Calculated properties

tetragonal Co3Ga in I4/mmm
functional: DFT-LDA
theoretical Eg: 0.00 eV

tetragonal Ru2CuAl2 in I4mm
functional: r²SCAN+rVV10
theoretical Eg: 0.00 eV